Computed values

At the r2SCAN+SOC level, GaAl₄P₂As₃ (space group No. 160) shows a volume of 22 Å³/atom.
At the OFR2 level, CsK₃V₄N₈ (space group No. 115) shows a volume of 17 Å³/atom.